- KVBr4Cl2 (I-4m2, #119): SCAN (remark: doubtful: it includes the strain energy of another functional's geometry) energy of mixing from KVCl6 and KVBr6 in the F-43m structure -7.030 meV/atom